Computed values

CoFe12Ge3 in Pm-3m, no. 221, Si_Ge defect, substitution level 1/6 by DFT-r2SCAN => density of states within about 0.4 eV of the Fermi level 0.678 states/eV per atom, spin polarisation near the Fermi level -48.77 %, net spin moment of the cell 64.77 μB, largest spin moment on one atom 2.912 μB
Nb3W2Mo4 in P-3m1, (10-10) surface, 7.8 Å film by r2SCAN+SOC (remark: doubtful: it includes the strain energy of another functional's geometry) => surface energy 3.28 J/m²
TaWSSe3 in P-3m1, I substituting for Se (site 2 of 3), 1 in 18 by optB88-vdW => density of states within about 0.4 eV of the Fermi level 0.332 states/eV per atom
Pd4Pt3Hf in Immm, no. 71, (010) surface, 6.0 Å thick film by DFT-HSE06 => density of states within about 0.2 eV of the Fermi level 0.517 states/eV per atom
BiCuSr in P-6m2, no. 187, Sb_Bi defect, substitution level 1/8 by DFT-HSE06 => substitution energy -0.51 eV
YHf2Rh3 in P4/mmm, neutral Y vacancy, 24-atom cell by DFT-r2SCAN => density of states within about 0.4 eV of the Fermi level 0.595 states/eV per atom
HfBi2SrO6 in R3, no. 146, Pb_Bi defect (site 2 of 2), substitution level 1/6 by RS-DDH (remark: doubtful: the run may have ended in a false, metastable or unconverged electronic or spin state) => computed widest gap near the Fermi level 2.909 eV, computed gap between filled and empty levels 0.000 eV, net spin moment of the cell 0.500 μB, largest spin moment on one atom 0.087 μB
ZnAuMgBa in R3m, no. 160, (11-20) surface, 9.4 Å thick film by r2SCAN+SOC => surface energy 0.70 J/m²
In5MgSe8 in I-4m2, no. 119, neutral Vac_In defect (6-fold site), 28-atom simulation cell by DFT-r2SCAN => mean outward shift of the defect site's first shell of neighbours -0.043 Å, largest shift of a host atom 0.247 Å
YbZn2As2 in P-3m1, (11-20) surface, 4.1 Å film by DFT-r2SCAN => electron affinity 3.06 eV
BiCuCa in F-43m, no. 216, (110) surface, 11.6 Å thick film by DFT-PBEsol (remark: doubtful) => work function 3.40 eV
NiLu in Pnma, no. 62, (010) surface, 4.0 Å thick film by SOGGA => density of states within about 0.2 eV of the Fermi level 0.509 states/eV per atom
CdI2-type SiS2 in P-3m1, no. 164, Se_S defect, doped with 3.12% selenium by HSE06+D3 => lattice constant a 3.263 Å, lattice constant c 5.985 Å, mean distance from the doped site to its 3 nearest neighbours 2.409 Å, change in volume per atom 0.666 %
Bi2Ba5O2 in P4/mmm, no. 123, neutral Vac_Ba defect (14-fold site), 36-atom simulation cell by DFT-HSE06 => computed widest gap near the Fermi level 0.777 eV, computed gap between filled and empty levels 0.000 eV
AlFeMnW in F-43m, no. 216, (110) surface, 10.3 Å thick film by DFT (LDA) => net moment 0.24 μB per atom
ordered AlP0.5As0.5 in P-6m2, no. 187 by DFT-HSE06 => density of states within about 0.4 eV of the Fermi level 0.175 states/eV per atom